Simulation summary

glassy InGaZnO4, Ga atom (bonded to 4 O; 3.96 Å from the defect) at an O vacancy holding one H (charge +1; as H on metal; the missing O was bonded to 2 Ga and 1 Zn; nearest metals Zn at 2.2 Å, Ga at 2.2 Å, Ga at 2.4 Å, Zn at 2.8 Å and Ga at 3.2 Å); LAK on r²SCAN geometries (remark: such values missed their lab check; a learned potential made the glass); ⁷¹Ga quadrupolar coupling constant C_Q -11.6 MHz